Simulation summary

r2SCAN+rVV10 gives a slab model of the antipolar orthorhombic Pbca HfO$_{2}$ (211) surface (free-standing, 5 cation layers) (Miller indices referred to a 10.0 × 5.2 × 5.0 Å cell, under -3% biaxial strain, clean surfaces) (remark: not checked against measurements) an average bond length d$_{avg}$ of surface O coordinated to 2 metal atoms of 1.98 Å, a mean Bader charge q$_{B}$ of μ_2-O at the surface of -1.25 e, an average bond length d$_{avg}$ of surface O coordinated to 3 metal atoms of 2.12 Å, a mean Bader charge q$_{B}$ of μ_3-O at the surface of -1.33 e, an average bond length d$_{avg}$ of surface O coordinated to 4 metal atoms of 2.15 Å and a mean Bader charge q$_{B}$ of μ_4-O at the surface of -1.34 e. r2SCAN+rVV10 predicts that a T-phase (P42/nmc) ZrO$_{2}$ (110) film with 2 layers of metal ions and vacuum on both sides (symmetry-restricted bare slab, Miller indices for a 3.6 × 3.6 × 5.2 Å cell) (remark: not checked against measurements; keeps its phase only while its symmetry is held) has an average bond length d$_{avg}$ of surface O coordinated to 2 metal atoms of 2.02 Å and a mean Bader charge q$_{B}$ of μ_2-O at the surface of -1.24 e. r2SCAN+rVV10 predicts that a nonpolar o-phase (Pbcn) Hf$_{0.5}$Zr$_{0.5}$O$_{2}$ (111) film with 5 layers of metal ions and vacuum on both sides (Miller indices referred to a 4.9 × 5.7 × 5.2 Å cell, alternating Hf and Zr planes, under +3% biaxial strain, clean surfaces) (remark: not checked against measurements; it may have no barrier to the lower form; only metastable) has a mean bond length of oxygen with 2 cation neighbours on the negatively polarised face of 1.98 Å, a mean atoms-in-molecules (AIM) charge per O atom bonded to 2 cations at the negative (P−) polar face of -1.25 e, a mean bond length of oxygen with 3 cation neighbours on the negatively polarised face of 2.17 Å and a mean atoms-in-molecules (AIM) charge per O atom bonded to 3 cations at the negative (P−) polar face of -1.36 e.